4H-SiC (space group P63mc), Ga on C's site, 4H polytype, hexagonal (h) C site, charge +2, 3 unpaired electrons, no free-carrier scattering, averaged over directions
functional: r2SCAN + T-matrix and Boltzmann transport
remark: this method missed its lab check on dopants that give free carriers; the defect's scattering is probably a little low; leaves out scattering by the defect's spin or reorientation
defect concentration giving Δκ<sub>L</sub>/κ<sub>L</sub>,0 = −10% at 300 K: 1.6e+18 per cm³
defect concentration giving Δκ<sub>L</sub>/κ<sub>L</sub>,0 = −50% at 300 K: 4.9e+19 per cm³